- Al3PAs2 in Imm2, on the lattice of Ga3PAs2: HSE06 hybrid DFT computed bandgap energy 2.09 eV